Computed values

crystal; case; functional; kinetic energy of the Ru along the normal (at 14.47 fs) [eV]; kinetic energy of the Ru along the normal (at 26.91 fs) [eV]; kinetic energy of the Ru along the normal (at 43.72 fs) [eV]; kinetic energy of the Ru along the normal (at 63.71 fs) [eV]; kinetic energy of the Ru along the normal (at 84.07 fs) [eV]; kinetic energy of the Ru along the normal (at 114.57 fs) [eV]
adsorbate-free Ru(101̄0); recoil ejection of Ru from the surface, E_recoil = 8.388 eV, directed along the outward normal, on the topmost Ru (8 Ru–Ru bonds to the slab), A_cell = 0.92 nm², T = 0 K, single run; r2SCAN molecular dynamics; 7.34; 6.12; 4.49; 3.01; 2.00; 1.22